Calculated properties

Calculations on Pt2TiPdSiGe (P4mm) with PET-OMat-S (machine-learned potential) yield an energy of mixing from Pt2Pd2SiGe and Pt2Ti2SiGe in the P4mm structure of 111.1 meV/atom.